[r2SCAN+D3(BJ)] InAl2Ga3N6 [P1]: calculated band gap = 2.6 eV
[ωB97X] gold gallium telluride (AuGa5Te8) [P-42m]: calculated band gap = 5.0 eV